A Si atom (in C4H12N2Si; bonded to 2 N, and to 2 Ru of the surface) of reacted SiH2(NMe2)2 (split into C4H13N2Si (on Ru) and H (on Ru)) on bare Ru(0001) (coverage 0.99 per nm²) was studied in r²SCAN ΔSCF on r²SCAN+rVV10 geometries (remark: not checked against measurements; other products may be lower), where its core-level Si 2p3/2 binding-energy shift (relative to Si bonded to 2 H and 2 N in gaseous SiH2(NMe2)2, after adding the adsorbate-free surface's work function) equals -1.21 eV, its initial-state part of the Si 2p3/2 shift (relative to Si bonded to 2 H and 2 N in gaseous SiH2(NMe2)2, after adding the adsorbate-free surface's work function) equals 1.81 eV and its final-state (screening) part of the Si 2p3/2 shift (relative to Si bonded to 2 H and 2 N in gaseous SiH2(NMe2)2, after adding the adsorbate-free surface's work function) equals -3.02 eV.

A Si atom (bonded to 2 H and 2 Cl, and to O of the surface) of intact adsorbed SiH2Cl2 on hydroxylated α-Al$_2$O$_3$(0001) slab carrying 15.3 bridging OH groups per square nanometer of surface (coverage = 0.73/nm2) was studied in HSE06 ΔSCF on r²SCAN+rVV10 geometries (remark: not checked against measurements; a bond of the surface opens), where its core-level Si 2p3/2 binding-energy shift (relative to Si bonded to 2 H and 2 Cl in gaseous SiH2Cl2) equals -2.47 eV.